Calculated properties

Mg3Au2Ag2 (space group R-3m)
functional: HISS
computed bandgap energy: 0.00 eV

BrCl (space group Cmcm)
functional: r2SCAN+D3(BJ)
average electron effective mass: 1.41 m_e

NPtTi$_2$V (space group Cmmm)
functional: HSE06
computed bandgap energy: 0.00 eV

Mo$_2$S$_{10}$Sn$_2$W (space group Cm)
functional: PBEsol+DMFT
maximum PM-phase persistent d-shell moment: 0.087 Bohr magnetons
largest unscreened (instantaneous) d-shell local moment: 1.733 Bohr magnetons